Within r2SCAN, an In atom (bonded to 5 O; to 6 O without the defect; 2.54 Å from the defect) at an O vacancy (charge 0; the missing O was bonded to 2 In and 1 Ga; nearest metals Ga at 1.7 Å, In at 2.0 Å, In at 2.5 Å, Zn at 2.9 Å and In at 3.0 Å) in InGaZnO4 quenched into the amorphous state at 270 K ps⁻¹ (remark: such values missed their lab check, which had only other elements; a learned potential made the glass) is found to have a ¹¹⁵In C_Q of 274 MHz and an asymmetry parameter of the nuclear quadrupole interaction of 0.76.